DFT results

We ran hybrid DFT (HSE06) on Ca2Au3Bi in P6/mmm (remark: doubtful) and found that its density of states within about 0.4 eV of the Fermi level is 0.300 states/eV per atom. We ran WC on a Ni(Pd) center in PdAu2Sn3 in R-3c (1 of 4 replaced) and found that its density of states within about 0.4 eV of the Fermi level is 0.390 states/eV per atom.